With PBE0-D3(BJ)//ωB97X-D3(BJ), we obtain for the formation of the SiO⁺/H⁻ ion pair in electron collisions with free Si(O)H molecules (remark: not checked against measurements) a reaction threshold energy from thermochemistry at 0 K of 11.86 eV. With ωB97M-V//ωB97X-D3(BJ), we obtain for the gas-phase dissociative electron attachment e⁻ + GeCl3(dmp) → GeCl3⁻ + dmp (dmp: 3-dimethylaminopropyl) (remark: not checked against measurements) a reaction threshold energy from thermochemistry at 0 K of -0.46 eV. With B2GP-PLYP-D3(BJ)//ωB97X-D3(BJ), we obtain for the formation of the TaF2⁺/O⁻ ion pair in electron collisions with free TaOF2 molecules (remark: not checked against measurements) a reaction threshold energy from thermochemistry at 0 K of 14.81 eV. Calculations on the gas-phase dissociative ionization e⁻ + GeCl2(OMe2) → GeCl2 + Me2O⁺ + 2 e⁻ with PBE0-D3(BJ)//ωB97X-D3(BJ) (remark: not checked against measurements) yield a reaction threshold energy from thermochemistry at 0 K of 10.24 eV. Calculations on the gas-phase dissociative ionization e⁻ + VCl3(SMe) → VCl2(SMe) + Cl⁺ + 2 e⁻ with B2GP-PLYP-D3(BJ)//ωB97X-D3(BJ) (remark: not checked against measurements) yield a reaction threshold energy from thermochemistry at 0 K of 16.67 eV. Calculations on the dissociative attachment of a free electron to SnF2(NH2) (gas phase, products SnF(NH2)⁻ and F) with CCSD(T)//ωB97X-D3(BJ) (remark: not checked against measurements) yield a reaction threshold energy from thermochemistry at 0 K of 2.35 eV. With B2GP-PLYP-D3(BJ)//ωB97X-D3(BJ), we obtain for electron-impact polar dissociation of Cu(OH) gas to OH⁻ + Cu⁺ (remark: not checked against measurements) a reaction threshold energy from thermochemistry at 0 K of 9.21 eV. With ωB97M-V//ωB97X-D3(BJ), we obtain for the gas-phase dissociative ionization e⁻ + BH2(OiPr) → BH2 + OiPr⁺ (rearranged) + 2 e⁻ (remark: not checked against measurements) a reaction threshold energy from thermochemistry at 0 K of 11.65 eV.